AsN2NbTa2 (space group Amm2) by DFT-PBEsol -> N(E) within ~0.2 eV of EF 0.091 states/eV per atom, Hill shear modulus 172.5 GPa, Young's modulus E in the Hill approximation 427.6 GPa, polycrystalline Poisson's ratio ν (Hill average) 0.239, polycrystalline longitudinal elastic wave velocity vl 6.430 km s⁻¹, vt (polycrystal) 3.764 km s⁻¹
Mo6SiZn (space group Pm-3) by hybrid DFT (HSE06) -> N(E) within ~0.2 eV of EF 0.347 states/eV per atom